First-principles data

## Ru3Ga (space group C2), (001) facet
learned potential, on a structure that it relaxed and DFT didn't results
CO adsorption energy from a machine learning potential (structure relaxed with that potential, not DFT): -2.02 eV